Crystal & System & Theory & Bader charge on the reacting W atom in the transition state [e] & Bader charge on the reacting Ta atom in the transition state [e] & Bader charge on the reacting N atom in the transition state [e] \\
\hline
bare W(110) surface & reaction Ta(NMe2)5 → Ta(NMe2)4* + NMe2* (Ta(NMe2)5 = pentakis(dimethylamido)tantalum) at a full inhibitor layer of (dimethylamino)trimethylsilane (bound by SiMe3(NMe2) → SiC5H14N* + ½ H2; 2.0 per nm²), less one molecule per cell,, simulation cell cross-section 1.48 nm² & r2SCAN+rVV10 & 0.33 & 2.54 & -1.17 \\